Computed values

amorphous InGaZnO4 of low density (4.75 g/cm³), In atom (neighbours O at 2.05, 2.15 and 2.18 Å; nearest metal Zn at 2.98 Å; 2.11 Å from the defect) with the most spin in its sphere at an O vacancy holding one H (charge 0; as H on metal; the missing O was bonded to 2 In and 1 Zn; nearest metals In at 2.1 Å, Zn at 2.5 Å, In at 2.5 Å, Zn at 2.6 Å and Zn at 3.7 Å) / HSE06 on r2SCAN geometries (remark: not checked against measurements; a learned potential made the glass; this method's Ga and In couplings were 30 to 70% too small in two measured radicals; the isotropic part lacks core polarization; this form is never the stable one in HSE06) / isotropic ¹¹⁵In hyperfine coupling: 7642 MHz / principal ¹¹⁵In hyperfine value (smallest in size): 7541 MHz / principal ¹¹⁵In hyperfine value (middle in size): 7543 MHz / principal ¹¹⁵In hyperfine value (largest in size): 7843 MHz
amorphous In-Zn oxide (In:Zn = 1:2), In atom (neighbours O at 2.06, 2.10, 2.12, 2.18 and 2.23 Å; nearest metal Zn at 3.11 Å; 2.41 Å from the defect) at an O vacancy holding one H (charge 0; as H on metal; the missing O was bonded to 1 In and 3 Zn; nearest metals Zn at 2.0 Å, Zn at 2.3 Å, Zn at 2.3 Å, In at 2.4 Å and Zn at 2.7 Å) / HSE06 on r2SCAN geometries (remark: not checked against measurements; a learned potential made the glass; it may ionize in a larger cell; this method's Ga and In couplings were 30 to 70% too small in two measured radicals; the isotropic part lacks core polarization; this form is never the stable one in HSE06) / isotropic ¹¹⁵In hyperfine coupling: 42.9 MHz / principal ¹¹⁵In hyperfine value (smallest in size): 37.6 MHz / principal ¹¹⁵In hyperfine value (middle in size): 39.0 MHz / principal ¹¹⁵In hyperfine value (largest in size): 52.1 MHz
amorphous InGaO_x (In/Ga = 3/1), In atom (neighbours O at 2.09, 2.14, 2.14, 2.18, 2.19 and 2.47 Å; nearest metal In at 3.24 Å; 4.74 Å from the defect) at an O vacancy with one H 3.4 Å away (charge 0; as H on metal; the missing O was bonded to 2 In and 1 Ga; the metals nearest to the vacant site are In at 2.0 Å, In at 2.1 Å, In at 3.4 Å, In at 3.5 Å and In at 3.7 Å) / LAK on r2SCAN geometries (remark: not checked against measurements; a learned potential made the glass; the isotropic part lacks core polarization; this form is never the stable one in HSE06) / isotropic ¹¹⁵In hyperfine coupling: 52.1 MHz / principal ¹¹⁵In hyperfine value (smallest in size): 48.9 MHz / principal ¹¹⁵In hyperfine value (middle in size): 49.6 MHz / principal ¹¹⁵In hyperfine value (largest in size): 57.9 MHz
In-Ga-Zn oxide (amorphous, 1:2:1 metal atomic ratio), In atom (neighbours O at 2.09, 2.12, 2.13, 2.16 and 2.34 Å; nearest metal Ga at 3.06 Å; 4.86 Å from the defect) at an O vacancy holding one H (charge 0; as H on metal; the missing O was bonded to 1 In, 1 Ga and 1 Zn; nearest metals Zn at 1.7 Å, Ga at 2.0 Å, In at 2.6 Å, Ga at 3.1 Å and Ga at 3.3 Å) / r2SCAN (remark: not checked against measurements; a learned potential made the glass; it may ionize in a larger cell; this method's Ga and In couplings were 30 to 70% too small in two measured radicals; the isotropic part lacks core polarization; this form is never the stable one in HSE06) / isotropic ¹¹⁵In hyperfine coupling: 269 MHz / principal ¹¹⁵In hyperfine value (smallest in size): 267 MHz / principal ¹¹⁵In hyperfine value (middle in size): 268 MHz / principal ¹¹⁵In hyperfine value (largest in size): 272 MHz
In-Ga-Zn oxide (amorphous, 3:1:2 metal atomic ratio), In atom (neighbours O at 2.14, 2.17, 2.18, 2.24 and 2.27 Å; H at 1.93 Å; nearest metal Zn at 3.19 Å; 1.93 Å from the defect) at an O vacancy with one H 2.2 Å away (charge 0; as H on metal; the missing O was bonded to 2 In and 1 Ga; the metals nearest to the vacant site are Ga at 1.7 Å, In at 2.0 Å, In at 2.4 Å, Ga at 3.4 Å and Zn at 3.5 Å) / LAK on r2SCAN geometries (remark: not checked against measurements; a learned potential made the glass; the isotropic part lacks core polarization; this form is never the stable one in HSE06) / isotropic ¹¹⁵In hyperfine coupling: 232 MHz / principal ¹¹⁵In hyperfine value (smallest in size): 215 MHz / principal ¹¹⁵In hyperfine value (middle in size): 217 MHz / principal ¹¹⁵In hyperfine value (largest in size): 263 MHz
amorphous In-Ga-Zn oxide (In:Ga:Zn = 5:1:6), In atom (neighbours O at 2.08, 2.12, 2.13, 2.15 and 2.17 Å; nearest metal Zn at 3.02 Å; 4.37 Å from the defect) at an O vacancy with one H 2.4 Å away (charge 0; as H on metal; the missing O was bonded to 2 In and 2 Zn; the metals nearest to the vacant site are In at 1.8 Å, In at 2.0 Å, In at 2.5 Å, Zn at 2.5 Å and Zn at 2.8 Å) / HSE06 on r2SCAN geometries (remark: not checked against measurements; a learned potential made the glass; it may ionize in a larger cell; this method's Ga and In couplings were 30 to 70% too small in two measured radicals; the isotropic part lacks core polarization; this form is never the stable one in HSE06) / isotropic ¹¹⁵In hyperfine coupling: 56.4 MHz / principal ¹¹⁵In hyperfine value (smallest in size): 52.9 MHz / principal ¹¹⁵In hyperfine value (middle in size): 53.2 MHz / principal ¹¹⁵In hyperfine value (largest in size): 63.1 MHz
In-Ga-Zn oxide (amorphous, 2:1:2 metal atomic ratio), In atom (neighbours O at 2.03, 2.13, 2.19 and 2.22 Å; H at 1.84 Å; nearest metal Zn at 3.12 Å; 1.84 Å from the defect) at an O vacancy holding one H (charge 0; as H on metal; the missing O was bonded to 2 In and 1 Zn; nearest metals Zn at 1.8 Å, In at 2.2 Å, In at 2.3 Å, Zn at 2.9 Å and Ga at 3.5 Å) / LAK on r2SCAN geometries (remark: not checked against measurements; a learned potential made the glass; it may ionize in a larger cell; the isotropic part lacks core polarization; this form is never the stable one in HSE06) / isotropic ¹¹⁵In hyperfine coupling: 729 MHz / principal ¹¹⁵In hyperfine value (smallest in size): 705 MHz / principal ¹¹⁵In hyperfine value (middle in size): 706 MHz / principal ¹¹⁵In hyperfine value (largest in size): 775 MHz
amorphous InGaO_x (In/Ga = 1/1), In atom (neighbours O at 2.01, 2.08, 2.24 and 2.30 Å; nearest metal Ga at 2.82 Å; 2.66 Å from the defect) with the most spin in its sphere at an O vacancy holding one H (charge 0; as H on metal; the missing O was bonded to 1 In and 2 Ga; nearest metals Ga at 2.0 Å, Ga at 2.3 Å, In at 2.4 Å, In at 2.7 Å and In at 3.5 Å) / LAK on r2SCAN geometries (remark: not checked against measurements; a learned potential made the glass; the isotropic part lacks core polarization; this form is never the stable one in HSE06) / isotropic ¹¹⁵In hyperfine coupling: 2722 MHz / principal ¹¹⁵In hyperfine value (smallest in size): 2634 MHz / principal ¹¹⁵In hyperfine value (middle in size): 2641 MHz / principal ¹¹⁵In hyperfine value (largest in size): 2892 MHz
In-Ga-Zn oxide (amorphous, 2:1:1 metal atomic ratio), In atom (neighbours O at 2.09, 2.10, 2.10, 2.14 and 2.17 Å; nearest metal Zn at 3.02 Å; 4.47 Å from the defect) at an O vacancy holding one H (charge 0; as H on metal; the missing O was bonded to 1 In, 1 Ga and 1 Zn; nearest metals Ga at 1.7 Å, Zn at 1.9 Å, In at 2.5 Å, In at 3.7 Å and In at 3.9 Å) / r2SCAN (remark: not checked against measurements; a learned potential made the glass; it may ionize in a larger cell; this method's Ga and In couplings were 30 to 70% too small in two measured radicals; the isotropic part lacks core polarization; this form is never the stable one in HSE06) / isotropic ¹¹⁵In hyperfine coupling: 54.8 MHz / principal ¹¹⁵In hyperfine value (smallest in size): 52.7 MHz / principal ¹¹⁵In hyperfine value (middle in size): 53.0 MHz / principal ¹¹⁵In hyperfine value (largest in size): 58.5 MHz
amorphous In-Ga-Zn oxide (In:Ga:Zn = 3:2:1), In atom (neighbours O at 2.10, 2.13, 2.17, 2.21, 2.24 and 2.53 Å; nearest metal Ga at 3.02 Å; 5.0 Å from the defect) at an O vacancy with one H 3.4 Å away (charge 0; as H on metal; the missing O was bonded to 2 In and 2 Ga; the metals nearest to the vacant site are Ga at 1.9 Å, In at 2.0 Å, Zn at 2.2 Å, Ga at 2.9 Å and Zn at 3.7 Å) / LAK on r2SCAN geometries (remark: not checked against measurements; a learned potential made the glass; the isotropic part lacks core polarization; this form is never the stable one in HSE06) / isotropic ¹¹⁵In hyperfine coupling: 74.8 MHz / principal ¹¹⁵In hyperfine value (smallest in size): 73.2 MHz / principal ¹¹⁵In hyperfine value (middle in size): 73.4 MHz / principal ¹¹⁵In hyperfine value (largest in size): 77.9 MHz
amorphous InZnO_x (In/Zn = 2/1), In atom (neighbours O at 2.06, 2.11, 2.19 and 2.33 Å; nearest metal In at 3.26 Å; 1.96 Å from the defect) with the most spin in its sphere at an O vacancy with one H 3.3 Å away (charge 0; as H on metal; the missing O was bonded to 1 In and 2 Zn; the metals nearest to the vacant site are In at 2.0 Å, In at 2.0 Å, In at 2.6 Å, In at 2.7 Å and In at 3.8 Å) / LAK on r2SCAN geometries (remark: not checked against measurements; a learned potential made the glass; it may ionize in a larger cell; the isotropic part lacks core polarization; this form is never the stable one in HSE06) / isotropic ¹¹⁵In hyperfine coupling: 1752 MHz / principal ¹¹⁵In hyperfine value (smallest in size): 1682 MHz / principal ¹¹⁵In hyperfine value (middle in size): 1686 MHz / principal ¹¹⁵In hyperfine value (largest in size): 1887 MHz
In-Ga-Zn oxide (amorphous, 2:3:1 metal atomic ratio), In atom (neighbours O at 2.09, 2.11, 2.13, 2.21 and 2.32 Å; nearest metal In at 2.99 Å; 1.93 Å from the defect) at an O vacancy with one H 3.3 Å away (charge 0; as H on metal; the missing O was bonded to 2 In, 1 Ga and 1 Zn; the metals nearest to the vacant site are In at 1.9 Å, In at 2.0 Å, In at 2.6 Å, In at 2.8 Å and Ga at 3.4 Å) / LAK on r2SCAN geometries (remark: not checked against measurements; a learned potential made the glass; the isotropic part lacks core polarization; this form is never the stable one in HSE06) / isotropic ¹¹⁵In hyperfine coupling: 768 MHz / principal ¹¹⁵In hyperfine value (smallest in size): 718 MHz / principal ¹¹⁵In hyperfine value (middle in size): 719 MHz / principal ¹¹⁵In hyperfine value (largest in size): 866 MHz
In-Ga-Zn oxide (amorphous, 1:1:2 metal atomic ratio), In atom (neighbours O at 2.02, 2.03, 2.09 and 2.13 Å; nearest metal Zn at 3.19 Å; 5.48 Å from the defect) at an O vacancy with one H 3.4 Å away (charge 0; as H on metal; the missing O was bonded to 1 Ga and 3 Zn; the metals nearest to the vacant site are Zn at 1.8 Å, Ga at 1.8 Å, Zn at 2.9 Å, Zn at 3.4 Å and Zn at 3.4 Å) / HSE06 on r2SCAN geometries (remark: not checked against measurements; a learned potential made the glass; this method's Ga and In couplings were 30 to 70% too small in two measured radicals; the isotropic part lacks core polarization; this form is never the stable one in HSE06) / isotropic ¹¹⁵In hyperfine coupling: 39.3 MHz / principal ¹¹⁵In hyperfine value (smallest in size): 37.5 MHz / principal ¹¹⁵In hyperfine value (middle in size): 37.7 MHz / principal ¹¹⁵In hyperfine value (largest in size): 42.6 MHz
In-Ga-Zn oxide (amorphous, 4:1:1 metal atomic ratio), In atom (neighbours O at 2.15, 2.16, 2.18, 2.26, 2.28 and 2.31 Å; nearest metal In at 3.14 Å; 2.4 Å from the defect) at an O vacancy with one H 4.2 Å away (charge 0; as H on metal; the missing O was bonded to 1 In and 2 Ga; the metals nearest to the vacant site are In at 1.9 Å, Zn at 2.0 Å, In at 2.4 Å, In at 2.5 Å and Ga at 3.4 Å) / LAK on r2SCAN geometries (remark: not checked against measurements; a learned potential made the glass; the structure isn't a minimum in HSE06; the isotropic part lacks core polarization; this form is never the stable one in HSE06) / isotropic ¹¹⁵In hyperfine coupling: -38.3 MHz / principal ¹¹⁵In hyperfine value (smallest in size): -36.9 MHz / principal ¹¹⁵In hyperfine value (middle in size): -38.4 MHz / principal ¹¹⁵In hyperfine value (largest in size): -39.8 MHz
In-Ga-Zn oxide (amorphous, 1:4:1 metal atomic ratio), In atom (neighbours O at 2.00, 2.05, 2.12, 2.13 and 2.56 Å; nearest metal Ga at 3.17 Å; 4.63 Å from the defect) at an O vacancy (charge +1; the missing O was bonded to 3 Ga; nearest metals Ga at 1.8 Å, Ga at 2.1 Å, Ga at 3.0 Å, Zn at 3.1 Å and Ga at 3.5 Å) / r2SCAN (remark: not checked against measurements; a learned potential made the glass; this method's Ga and In couplings were 30 to 70% too small in two measured radicals; the isotropic part lacks core polarization; this form is never the stable one in HSE06) / isotropic ¹¹⁵In hyperfine coupling: 212 MHz / principal ¹¹⁵In hyperfine value (smallest in size): 210 MHz / principal ¹¹⁵In hyperfine value (middle in size): 211 MHz / principal ¹¹⁵In hyperfine value (largest in size): 216 MHz
amorphous In-Ga-Zn oxide (In:Ga:Zn = 10:1:1), In atom (neighbours O at 2.10, 2.15, 2.20, 2.25 and 2.63 Å; H at 1.98 Å; nearest metal Zn at 3.07 Å; 1.98 Å from the defect) at an O vacancy holding one H (charge 0; as H on metal; the missing O was bonded to 4 In; nearest metals In at 1.9 Å, In at 2.0 Å, In at 2.5 Å, In at 2.9 Å and In at 4.1 Å) / r2SCAN (remark: not checked against measurements; a learned potential made the glass; it may ionize in a larger cell; this method's Ga and In couplings were 30 to 70% too small in two measured radicals; the isotropic part lacks core polarization; this form is never the stable one in HSE06) / isotropic ¹¹⁵In hyperfine coupling: 601 MHz / principal ¹¹⁵In hyperfine value (smallest in size): 574 MHz / principal ¹¹⁵In hyperfine value (middle in size): 578 MHz / principal ¹¹⁵In hyperfine value (largest in size): 651 MHz
amorphous InZnO_x (In/Zn = 1/1), metal with the most spin at an O vacancy holding one H (charge 0; with one electron trapped on metals) / r2SCAN (remark: not checked against measurements; a learned potential made the glass; this method's Ga and In couplings were 30 to 70% too small in two measured radicals; the isotropic part lacks core polarization; such forms are almost never the stable ones; most sites may ionize in a larger cell; some sites have a separate and much higher structure than the next lower charge's) / isotropic ¹¹⁵In hyperfine coupling (mean over 5 sites where that is In): 3348 MHz / isotropic ¹¹⁵In hyperfine coupling (lowest of 5 sites where that is In): 1910 MHz / isotropic ¹¹⁵In hyperfine coupling (highest of 5 sites where that is In): 7072 MHz / scatter (1σ) of the isotropic ¹¹⁵In hyperfine coupling (over 5 sites where that is In): 2120 MHz
amorphous In-Ga-Zn oxide (In:Ga:Zn = 2:1:3), In atom (neighbours O at 2.12, 2.17, 2.17, 2.23, 2.32 and 2.53 Å; nearest metal In at 3.26 Å; 5.07 Å from the defect) at an O vacancy holding one H (charge 0; as H on metal; the missing O was bonded to 1 In and 2 Zn; nearest metals Zn at 1.9 Å, In at 2.2 Å, Zn at 2.2 Å, In at 2.8 Å and Zn at 3.1 Å) / HSE06 on r2SCAN geometries (remark: not checked against measurements; a learned potential made the glass; it may ionize in a larger cell; this method's Ga and In couplings were 30 to 70% too small in two measured radicals; the isotropic part lacks core polarization; this form is never the stable one in HSE06) / isotropic ¹¹⁵In hyperfine coupling: 85.0 MHz / principal ¹¹⁵In hyperfine value (smallest in size): 84.0 MHz / principal ¹¹⁵In hyperfine value (middle in size): 84.0 MHz / principal ¹¹⁵In hyperfine value (largest in size): 87.0 MHz